Calculated properties

1. ordered Al0.25Ga0.75Y (#123): r²SCAN energy of formation -0.61 eV/atom
2. HfSiGe2O8 (#35): mBEEF (remark: doubtful: it includes the strain energy of another functional's geometry) energy of formation -2.49 eV/atom
3. Pt3Cd (P-6m2): LDA energy of formation -0.08 eV/atom
4. Ag3Bi (Pmmn): r²SCAN energy of formation 0.08 eV/atom
5. Cd3ZnSe4 (I-42m): WC energy of formation -0.59 eV/atom
6. Ge2BiAsTe5 (Cm): LDA (remark: doubtful: it includes the strain energy of another functional's geometry) energy of formation 0.00 eV/atom
7. Sc2InAl2N5 (R-3m): HSE (remark: doubtful: it includes the strain energy of another functional's geometry) energy of formation -1.22 eV/atom
8. VB3 (#166): r2SCAN+SOC energy of formation -0.42 eV/atom
9. Zn4SSeTe2 (#156): MACE-MPA-0 (machine-learned potential) energy of formation -0.58 eV/atom
10. Nb4ZnC2S (#187): GGA-PBEsol energy of formation -0.69 eV/atom
11. Pb2CdSn3Se6 (#12): MACE-MPA-0 (machine-learned potential) energy of formation -0.48 eV/atom
12. cubic CaHfF6: r2SCAN-L energy of formation -4.01 eV/atom
13. AuAsSe4 (#2): HSE06+D3(BJ) energy of formation 0.08 eV/atom
14. HgSb2F8 (#12): r²SCAN energy of formation -2.22 eV/atom
15. CoAsS4 (C2/m): HSE (remark: doubtful: it includes the strain energy of another functional's geometry) energy of formation -0.23 eV/atom
16. Cs2Sr2PAs (#99): r²SCAN energy of formation -0.96 eV/atom
17. LiCuIn2Te4 (#121): r²SCAN energy of formation -0.57 eV/atom
18. LaGeAl (P-6m2): vdW-DF3-opt1 energy of formation -0.73 eV/atom
19. BaSnSeO6 (#149): PBEsol+D3(BJ) energy of formation -1.57 eV/atom
20. SrCa3S4 (Cmmm): vdW-DF-cx energy of formation -2.33 eV/atom
21. KRbCa2AsSb (#99): r²SCAN energy of formation -1.01 eV/atom
22. MoRu3RhAl3 (#38): GGA-PBEsol energy of formation -0.60 eV/atom
23. TiZn2Ga (#123): r²SCAN energy of formation -0.37 eV/atom
24. YPt6B2 (P6/mmm): r²SCAN energy of formation -0.77 eV/atom
25. SnTiPtSe6 (#146): rVV10 energy of formation -0.52 eV/atom
26. Sc6RuP2 (#189): HSE energy of formation -0.93 eV/atom
27. As3AlN3P (#156): SOGGA energy of formation 0.20 eV/atom
28. V3GaC2 (#194): HSE energy of formation -0.66 eV/atom
29. AgHg2InTe4 (#121): r²SCAN energy of formation -0.29 eV/atom
30. Rb3K3Te2F2 (#69): LDA energy of formation -1.82 eV/atom
31. MgYAg2Si2 (P-3m1): GGA-PBEsol energy of formation -0.40 eV/atom
32. BaTa2Se6 (P-31m): LDA energy of formation -0.91 eV/atom